DFT results

The reaction F* + MoO2Cl2 → MoO2FCl2* (bound by one of its O in the place of that F) on a-HfO2 surface covered with fluorine at 6.7 atoms/nm² (1.19 nm² cell, gas at 10 Pa) was studied in transition-state theory on optB88-vdW//r2SCAN+rVV10 (remark: r2SCAN+rVV10 missed its lab check on sticking probabilities; a lower path may exist; includes a rearrangement of the surface; one patch of a glass that a learned potential made; the product can fall back, so it assumes a further step that takes 1 s; the slab has a lower form; with estimated vibrations), where its common logarithm of the net per-site reaction rate in s⁻¹ at 150 °C, competition from other reactions ignored equals -5.0, its common logarithm of the net per-site reaction rate in s⁻¹ at 250 °C, competition from other reactions ignored equals -6.1, its common logarithm of the net per-site reaction rate in s⁻¹ at 350 °C, competition from other reactions ignored equals -7.3 and its common logarithm of the net per-site reaction rate in s⁻¹ at 450 °C, competition from other reactions ignored equals -8.1.
The reaction Ru(tmm)(CO)3 → Ru(tmm)(CO)2* + CO* (Ru(tmm)(CO)3 = tricarbonyl(trimethylenemethane)ruthenium) at a full inhibitor layer of dichlorodimethylsilane (bound by SiMe2Cl2 → SiC2H6Cl* + Cl*; 1.7 per nm²) on TiN(100) (clean surface) (1.78 nm² cell, gas at 10 Pa) was studied in transition-state theory on r2SCAN+rVV10 (remark: not checked against measurements; a higher saddle may lie on the way; its electronic state is in doubt; no saddle was found; the products lie above the transition state; with estimated vibrations), where its base-10 logarithm of the per-site forward rate in s⁻¹ at 250 °C, assuming no reverse reaction equals 0.9.
TiI4 adsorbed on a full inhibitor layer of aniline (bound by aniline → C6H6N* + ½ H2; 1.9 per nm²) on bare Ru(0001) slab (1.57 nm² cell, gas at 10 Pa) was studied in transition-state theory on r2SCAN+rVV10 (remark: not checked against measurements; with estimated vibrations), where its log10(θ) at adsorption-desorption equilibrium for the intact molecule, 400 °C, reactions ignored equals 0.0.
The reaction [C4H9S]* + MoO2Cl2 → Cl* + [C4H9S]MoO2Cl at a full inhibitor layer of butanethiol (bound by BuSH + OH* → C4H9S* + H2O; 5.5 per nm²), less one molecule per cell, on hydroxylated wurtzite ZnO(0001), with 5.6 bridging OH per nm² (1.44 nm² cell) was studied in r2SCAN+rVV10 (remark: not checked against measurements; in the adsorbed product the ligand only bridges to the surface; other bonds change too; the polar slab has an unscreened field), where its reaction energy before product desorption, relative to the separated reactants equals -0.69 eV.
Within r2SCAN+rVV10, (tert-butyl)phosphine adsorbed on Si0.5Ge0.5(100)-(2×1):Cl (1 Cl per dimer atom) (1.22 nm² cell) (remark: a lower, reacted state exists; one random arrangement of the alloy) is found to have a Δμ per cell on adsorption (positive for positive end outward) of 0.82 e Å, a vibrational zero-point term in the adsorption energy of 0.07 eV and an entropy change on adsorption (harmonic approximation, 250 °C, 1 bar) of -180 J/(mol K).
Within rev-vdW-DF2//r2SCAN+rVV10, the reaction HfCl4 → HfCl3* + Cl* at a full inhibitor layer of pyridine (bound by pyridine → C5H4N* + ½ H2; 5.2 per nm²) on bare cubic TaN(100), distorted (1.54 nm² cell) (remark: not checked against measurements; from a constrained structure, not a true saddle; its electronic state is in doubt; the ideal slab's distortion is peculiar to this cell; the reference layer relaxed to a lower form; the top may be a constrained point on the way into the layer) is found to have an activation barrier relative to the adsorbed state of 2.54 eV.
The reaction C2H5O* + H2O → EtOH + OH* at a full inhibitor layer of ethanol (bound by EtOH → C2H5O* + H*; 5.1 per nm²) on bare C54-TiSi2(001) (1.57 nm² cell) was studied in optB88-vdW//r2SCAN+rVV10 (remark: r2SCAN+rVV10 missed its lab check on layers' densities and losses; a barrierless path may exist; the reference surface relaxed to a lower form; the saddle may be that of another motion; the slab has a lower form; the surface rearranged as it relaxed), where its activation barrier relative to the adsorbed state equals 0.19 eV and its apparent activation energy relative to the separated reactants equals -0.25 eV.
The reaction O-H* + Hf(NEtMe)4 → O-Hf(NEtMe)3* + HNEtMe (Hf(NEtMe)4 = tetrakis(ethylmethylamido)hafnium) on OH-terminated 4H-SiC(0001) (one OH per surface Si atom) (1.80 nm² cell, gas at 10 Pa) was studied in transition-state theory on r2SCAN+rVV10 (remark: this method missed its lab check on sticking probabilities; on the hexagonally stacked one of this polytype's two terraces), where its Arrhenius parameter E_a for the rate constant from the adsorbed state at 250 °C equals 0.10 eV, its log10 of the pre-exponential factor for the reaction from the adsorbed state in s⁻¹ at 250 °C equals 12.4, its log10 of the surface reaction rate constant relative to the adsorbed state, k in s⁻¹, T = 250 °C equals 11.5, its common logarithm of the rate coefficient for the reverse process (per second) at 250 °C equals 9.6 and its log10 of the fraction of impinging molecules that react at 250 °C equals -1.5.
The reaction [C5H7O2]* + Mo(NMe2)4 → NMe2* + [C5H7O2]Mo(NMe2)3* (Mo(NMe2)4 = tetrakis(dimethylamido)molybdenum) at a full inhibitor layer of acetylacetone (enol) (bound by Hacac + OH* → C5H7O2* + H2O; 3.6 per nm²) on amorphous Al2O3 with 7.2 OH/nm² (1.11 nm² cell) was studied in r2SCAN+rVV10 (remark: not checked against measurements; from a constrained structure, not a true saddle; one patch of a glass that a learned potential made; the slab has a lower form; the top may be a constrained point on the way into the layer), where its apparent activation energy relative to the separated reactants equals 1.96 eV.
H2 adsorbed on AlN(0001), with NH2 on three in four of the top Al atoms and NH3 on the rest, carrying the product of N-H* + Ru(acac)3 → N-Ru(acac)2* + Hacac (1.00 nm² cell) was studied in r2SCAN+rVV10 (remark: not checked against measurements; the polar slab has an unscreened field; the precursor's own reaction is doubtful), where its adsorption energy for molecular (undissociated) adsorption, negative if favorable equals -0.09 eV.
The reaction [C8H18O3P]H* + Hf(NMe2)4 → [C8H18O3P]Hf(NMe2)3* + HNMe2 (Hf(NMe2)4 = tetrakis(dimethylamido)hafnium) at a full inhibitor layer of octylphosphonic acid (bound by OctPO3H2 → PC8H18O3* + ½ H2; 5.4 per nm²) on bare W(110) slab (1.48 nm² cell) was studied in optB88-vdW//r2SCAN+rVV10 (remark: not checked against measurements; from a constrained structure, not a true saddle), where its apparent activation energy relative to the separated reactants equals 8.39 eV and its activation barrier relative to the adsorbed state equals 9.22 eV.
Within transition-state theory on rev-vdW-DF2//r2SCAN+rVV10, the reaction Hf(NMe2)4 → C8H23HfN4* + H* (by C-H scission, on the surface's metal atoms; Hf(NMe2)4 = tetrakis(dimethylamido)hafnium) at a full inhibitor layer of aniline (bound by aniline → C6H6N* + ½ H2; 3.9 per nm²) on Mo(110) with a (2×1) overlayer of 0.5 ML O in threefold hollow sites (1.82 nm² cell, gas at 10 Pa) (remark: not checked against measurements; a product has no bond to the surface, and might desorb; the inhibitors move aside, over an unknown barrier; with estimated vibrations) is found to have a common logarithm of the rate coefficient for the reverse process (per second) at 250 °C of 7.9.
Within optB88-vdW//r2SCAN+rVV10, tetrakis(dimethylamido)hafnium adsorbed on a full inhibitor layer of octylphosphonic acid (bound by OctPO3H2 + OH* → PC8H18O3* + H2O; 4.1 per nm²) on amorphous SiO2 with 4.1 OH/nm² (1.45 nm² cell) (remark: not checked against measurements; one patch of a glass that a learned potential made; the slab has a lower form) is found to have an adsorption energy for molecular (undissociated) adsorption, negative if favorable of -1.10 eV.
Within transition-state theory on r2SCAN+rVV10, the reaction Ru(tmm)(CO)3 → Ru(tmm)(CO)2* + CO (Ru(tmm)(CO)3 = tricarbonyl(trimethylenemethane)ruthenium) at a full inhibitor layer of aniline (bound by aniline + OH* → C6H6N* + H2O; 3.8 per nm²) on disordered RuO2 adlayer on Ru(0001) with surface OH coverage of 3.8 per nm² (model of native RuOx on Ru) (1.57 nm² cell, gas at 10 Pa) (remark: not checked against measurements; from a constrained structure, not a true saddle; one patch of a glass that a learned potential made; with estimated vibrations) is found to have a log10 of the pre-exponential factor for the reaction from the adsorbed state in s⁻¹ at 250 °C of 12.8.
The reaction [C4H9S]* + Si(NCO)4 → NCO* + [C4H9S]Si(NCO)3 at a full inhibitor layer of butanethiol (bound by BuSH → C4H9S* + ½ H2; 6.1 per nm²), less one molecule per cell, on bare Cu(111) slab (1.48 nm² cell, gas at 10 Pa) was studied in transition-state theory on r2SCAN+rVV10 (remark: not checked against measurements; with estimated vibrations), where its common logarithm of the net per-site reaction rate in s⁻¹ at 150 °C, competition from other reactions ignored equals -18.2, its common logarithm of the net per-site reaction rate in s⁻¹ at 250 °C, competition from other reactions ignored equals -15.2 and its common logarithm of the net per-site reaction rate in s⁻¹ at 350 °C, competition from other reactions ignored equals -13.0.
Within transition-state theory on r2SCAN+rVV10, HfCl4 adsorbed on a full inhibitor layer of acetylacetone (enol) (bound by Hacac + OH* → C5H7O2* + H2O; 3.0 per nm²), less one molecule per cell, on hydroxylated monoclinic ZrO2(-111) with 4.5 bridging OH nm⁻² (1.33 nm² cell) (remark: not checked against measurements; the reference layer relaxed to a lower form; with estimated vibrations) is found to have a log10 of the attempt frequency for molecular desorption in s⁻¹ at 250 °C of 19.1, a base-10 logarithm of the rate constant for desorption of the intact molecule in s⁻¹ at 150 °C of -4.9, a base-10 logarithm of the rate constant for desorption of the intact molecule in s⁻¹ at 250 °C of -0.3 and a base-10 logarithm of the rate constant for desorption of the intact molecule in s⁻¹ at 350 °C of 2.8.